Computed values

Calculations on MnP-type palladium monogermanide with PBE yield a ΔE_f of -0.5 eV/atom.
With r2SCAN+D4, we obtain for a sheet of ordered In0.5Ga0.5Te a ΔE_f of -0.4 eV/atom.
Calculations on LaScNb2O8 in #8 with PBEsol yield a ΔE_f of -3.1 eV/atom.
Calculations on Ti4CoNiCu2 in P4mm (1 + 1 superlattice) with PET-OMat-S (machine-learned potential) yield a ΔE_f of -0.2 eV/atom.
With r²SCAN, we obtain for CsSnCl2Br perovskite in #123 a ΔE_f of -1.6 eV/atom.
With PBEsol, we obtain for cubic BaSnO3 in Pm-3m a ΔE_f of -2.3 eV/atom.
Calculations on a sheet of PbI2 with MACE-MPA-0+D3(BJ) (machine-learned potential) yield a ΔE_f of -0.9 eV/atom.
Calculations on Hf2S2TeSe in #156 (superlattice, 1/1 stacking) with r²SCAN (remark: doubtful: it includes the strain energy of another functional's geometry) yield a ΔE_f of -1.5 eV/atom.
Calculations on LaScAl2O6 in #123 (superlattice, 2/2 stacking) with SevenNet-l3i5 (machine-learned potential) yield a ΔE_f of -3.1 eV/atom.
Calculations on CoNiCu2 in #156 with PBE yield a ΔE_f of 0.1 eV/atom.
With PBEsol, we obtain for Hf3O in #182 (remark: doubtful) a ΔE_f of -1.5 eV/atom.
With PET-OMAD-S (machine-learned potential), we obtain for SnPb3Se4 in #160 a ΔE_f of -0.5 eV/atom.
Calculations on MgZnSnSiO6 in #146 (superlattice, 1/1 stacking) with PBE (remark: doubtful: it includes the strain energy of another functional's geometry) yield a ΔE_f of -2.0 eV/atom.
With LAK, we obtain for TiPtSi2 in #31 a ΔE_f of -0.5 eV/atom.
Calculations on SnPbSeS in #123 with SCAN (remark: doubtful: it includes the strain energy of another functional's geometry) yield a ΔE_f of -0.5 eV/atom.
Calculations on ThCr2Si2-type SrCo2P2 in I4/mmm with LDA (remark: doubtful: it includes the strain energy of another functional's geometry) yield a ΔE_f of -0.9 eV/atom.